Calculated properties

a mean-field microkinetic model on r²SCAN+rVV10//rev-vdW-DF2 (worse than guessing on published processes) gives the Ir(hfac)(CO)2/SiH(CH3)3 thermal ALD process for Ir on Ir(111) (doses: 10 Pa for 2 s then 100 Pa for 10 s, with 5 s purges, hfac: hexafluoroacetylacetonate) (remark: this model missed its lab check; the model has no sink for the precursor's carbon, so any that stays limits growth; no growth of Ir, with solid SiO2 favoured; that may be false, as this functional puts deposition too far uphill) a net Ir growth per cycle at 100 °C of 0.00 atoms/nm², a net Ir growth per cycle at 200 °C of 0.00 atoms/nm², a net Ir growth per cycle at 300 °C of 0.00 atoms/nm² and a net Ir growth per cycle at 400 °C of 0.00 atoms/nm².
HSE06 predicts that Li on Ga's site next to Si on Ga's site in beta-Ga2O3 (C2/m) (charge 0, spin 1/2, on the Ga site with 4 O at a mean 1.84 Å and the Ga site with 4 O at a mean 1.84 Å, about C1 symmetry, nucleus: Si with 4 O at 1.60 to 1.67 Å, part of the defect, 4.64 Å from the atom with the most spin) (remark: the isotropic part lacks core polarization) has a weakest principal silicon-29 hyperfine coupling of -0.18 MHz, a median-magnitude eigenvalue of A(²⁹Si) of 0.20 MHz and a ²⁹Si principal hyperfine coupling constant of largest magnitude of 0.23 MHz.
PBE0-D3(BJ) on r²SCAN+rVV10 geometries predicts that the reaction Si-O + NH3 → Si-NH2 + H-O of one molecule with one Si-O bond in amorphous phase of HfSiO4 (average of 3 typical bonds) (remark: the same calculation in r2SCAN+rVV10 missed its lab check on reaction energies; a learned potential made the glass; the search is unsure in glasses with a metal; at some sites the attacked bond doesn't fully break; at some sites the search may have missed a lower form) has a ΔE_rxn (vs. free molecule + empty glass, negative = favourable) of 0.19 eV.
RPBE gives adsorbed Sb cluster of size n = 6 on Al(111) (best structure from the search, no reaction with the substrate) (remark: the same calculation in r2SCAN+rVV10 missed its lab check) a −E_form per atom of the adsorbed cluster, relative to isolated adatoms (positive = stable) of -0.25 eV, an energy required to detach a single atom from the cluster onto the bare surface as an isolated adatom of -0.26 eV, an average binding energy per atom of the supported cluster, free-atom reference (positive = bound) of 2.60 eV, a ΔE of fission into supported clusters of size 4 and 2 of -0.22 eV and a ΔE of fission into supported clusters of size 3 and 3 of -0.40 eV.
r²SCAN+rVV10//rev-vdW-DF2 predicts that RhCl3 adsorbed on the Rh(111) surface precovered with 7.0 × 10^14 CH3/cm² (supercell area of 1.01 nm²) (remark: the same calculation in rev-vdW-DF2 missed its lab check on clean surfaces; an adsorbed state may be short-lived; it may split as it lands; the slab's lower magnetic state isn't used) has a change in adsorption energy relative to the clean surface (positive = weaker binding) of 1.46 eV.
binary-encounter-Bethe (BEB) theory on G0W0 levels//ωB97X-D3(BJ) predicts that gaseous YH(vinyl)2 (name: hydridodivinylyttrium) (remark: not checked against measurements) has a Maxwellian EII rate coefficient at kT_e = 2 eV of 8.4e-16 m³/s, a Maxwellian EII rate coefficient at kT_e = 3 eV of 5.6e-15 m³/s, a Maxwellian EII rate coefficient at kT_e = 5 eV of 3e-14 m³/s and a Maxwellian EII rate coefficient at kT_e = 10 eV of 1.3e-13 m³/s.
r²SCAN + one-dimensional multiphonon theory with HSE06 coupling gives the Cr_Ti defect in anatase (TiO2) (M_tot = 1 μ_B at q = +1, M_tot = 2 μ_B at q = 0) (remark: the host also self-traps holes; from an extrapolated curve; such values missed their lab check badly, and real capture can be far faster) a direct multiphonon hole capture cross-section at 300 K, charge state 0 of 2.8e-16 cm².
r²SCAN+rVV10 gives a free-standing wurtzite (P6_3mc) ZnO(0001) slab with 7 cation layers (2 × 2, OH⁻ and H⁺ adsorbed on the positive and negative faces respectively, 2 of each per cell, 1 Ca for Zn per 36 Å² cell in the middle layers) (remark: not checked against measurements) a mean Δ bond vector, doped vs undoped, cation layer 7 from the positive end of the polarization of 0.01 Å.